crystal; space group; system; method; remark; cleavage energy [J m⁻²]
r-BN; R3m; sheet, 1 layer; rVV10; -; 0.4
PtS2; P-3m1; sheet, 2 layers; PBE+D3(BJ); -; 0.6
Zr2S2SeTe; Pm, #6; nanosheet, 2 monolayers; r²SCAN+D3(BJ)-ATM; -; 0.3
NbSeSBr2; P-1, #2; nanosheet, 2 monolayers; PET-OMat-S+D3(BJ) (machine-learned potential); -; 0.3
red mercuric iodide; -; nanosheet, 2 monolayers; MACE-MPA-0+D3(BJ) (machine-learned potential); -; 0.2
ZnGeSb2; P-4m2, #115; nanosheet, 3 monolayers; rev-vdW-DF2; doubtful; 0.6
MgSn3O4; Cm; sheet, 1 layer; PBE+D3(BJ); -; 0.7
Ge2NCl; Pmn21, #31; nanosheet, 2 monolayers; rev-vdW-DF2; -; 0.3
HfZrSe4; C2/m; sheet, 4 layers; PBE+D3(BJ); -; 0.5
ZrSn2Se6; C2/m; sheet, 2 layers; PBE+D3(BJ); -; 0.4
In5GaSe6; Cm, #8; nanosheet, 1L; r²SCAN+D3(BJ); -; 0.3
ZrMoSe2Te2; Pm, #6; nanosheet, 1L; r²SCAN+rVV10; -; 0.3
Zn2PBr; R3m, #160; nanosheet, 3 monolayers; PET-OMAD-S+D3(BJ) (machine-learned potential); -; 0.5
2H-WSSe; -; nanosheet, 1L; r²SCAN+D3(BJ); -; 0.5
In2SeS; P-3m1, #164; nanosheet, 2 monolayers; PBE+D3(BJ); -; 0.3
aluminum oxychloride; Pmmn, #59; nanosheet, 3 monolayers; PET-OMAD-S+D3(BJ) (machine-learned potential); -; 0.3